First-principles data

Task: estimate the DFT (r2SCAN) result for tetragonal NaBeAs in #129.
Answer: lattice constant a 3.889 Å, lattice constant c 6.825 Å, density 3.439 g/cm³ and mean distance to the nearest neighbour 2.553 Å
In experiments on NaBeAs (Ni2In type, P63/mmc), the density is 3.16 g/cm³ (directly measured density).